Simulation summary

We ran r2SCAN meta-GGA on U2PN2 (P-3m1) and found that its U 6d electron count per atom (filled states) is 2.1, its occupied U 6d band center relative to the Fermi level is -3.91 eV, its U 5f electron count per atom (filled states) is 2.7, its occupied U 5f band center relative to the Fermi level is -1.37 eV, its P 3p electron count per atom (filled states) is 3.4 and its occupied P 3p band center relative to the Fermi level is -2.43 eV.
We ran r2SCAN+rVV10 on PaYCa2Sb4 (No. 10) and found that its Y 4d electron count per atom (filled states) is 1.9, its Pa 6d electron count per atom (filled states) is 3.0, its Pa 5f electron count per atom (filled states) is 1.6, its barycentre of the filled part of the Pa 5f band referenced to the valence band edge E_v is -0.91 eV, its Sb 5s electron count per atom (filled states) is 1.6 and its barycentre of the filled part of the Sb 5s band referenced to the valence band edge E_v is -8.57 eV.